Calculated properties

Compound & System & Method & Remark & Ge 3d5/2 core ionization energy (relative to the vacuum level of the surface with no adsorbate, calibrated using one experimental peak) [eV] & Ge 3d5/2 CLS relative to the substrate component [eV] \\
\hline
H-terminated Ge(100)-(2×1) (one H per dimer atom) & surface Ge atom (bonded to 3 Ge, and to Zr of the adsorbate; 0.3 Å above the adsorbate-free surface's top heavy atom) beside the adsorbed product of the step Ge-H* + ZrCp(NMe2)3 → Ge-Zr(C5H5)(NMe2)2* + HNMe2, coverage 0.78 per nm² & PBEsol ΔSCF on r2SCAN+rVV10 geometries & its lab check passed, but had no case like this; a 3p hole stands in for the 3d one; the product may have lower forms & 33.34 & -0.37 \\